Calculations on a surface Hf atom (bonded to 6 O, and to F of the adsorbate; 1.6 Å below the adsorbate-free surface's top heavy atom; one of 2 alike) beside intact adsorbed HfF4 on HfO2(-111) (monoclinic, hydroxylated, 2.3 terminal OH nm⁻² + 2.3 bridging OH nm⁻²) (adsorbed at an areal density of 0.76/nm²) with PBEsol ΔSCF on r2SCAN+rVV10 geometries (remark: its lab check passed, but had no case like this; its calibration, in a metal, may not carry over; less sure for a transition metal in a compound) yield a Hf 4f7/2 core-level binding energy (CLBE, from the surface's pre-adsorption vacuum level, aligned to one measured peak) of 21.22 eV.